Task: estimate the r2SCAN meta-GGA result for a native As interstitial in zinc-blende gallium(III) arsenide [F-43m] (charge +1, atom: Ga with 4 As at 2.45 to 2.51 Å, 4.2 Å from the defect).
Answer: net Bader charge on Ga in the ground state 0.65 e and Ga Bader charge variation ΔQ with respect to the perfect lattice -0.02 e

Task: estimate the r2SCAN meta-GGA result for Ga-site Ge neighboring N-site O in wurtzite gallium(III) nitride (charge 0, atom: Ga with 1 O at 1.89 Å and 3 N at 1.94 to 1.95 Å, 1.9 Å from the defect).
Answer: net Bader charge on Ga in the ground state 1.66 e and Ga Bader charge variation ΔQ with respect to the perfect lattice 0.05 e

Q: What does r2SCAN meta-GGA give for O-site F neighboring O-site S in beta-gallium(III) oxide [C2/m] (net charge +1, at the O lattice position having 3 Ga atoms 1.84 to 1.94 Å away)?
A: The Bader effective charge of an individual Ga atom at a distance of 3.3 Å from the defect center is 2.01 e, the Bader effective charge of an individual O atom at a distance of 3.3 Å from the defect center is -1.31 e, the avg. Bader charge (2 O sites, 3.5 Å from defect center) is -1.30 e, the avg. Bader charge (2 O sites, 3.6 Å from defect center) is -1.29 e, the Bader effective charge of an individual Ga atom at a distance of 3.6 Å from the defect center is 1.91 e and the Bader effective charge of an individual O atom at a distance of 4.1 Å from the defect center is -1.29 e.

Q: What does r²SCAN on r²SCAN+rVV10 geometries give for a surface Ga atom (bonded to 4 O, and to O of the adsorbate; 1.9 Å below the adsorbate-free surface's top heavy atom) beside intact adsorbed Si(OEt)4 on InGaZnO4 (amorphous, bare surface) (surface coverage 0.86 nm⁻²) (remark: one small patch, and a learned potential made the glass; at best metastable, as a reacted form is lower)?
A: The Ga Bader charge (ground state) is 1.91 e and the q_Bader(Ga) with the core hole (hole charge included) is 2.28 e.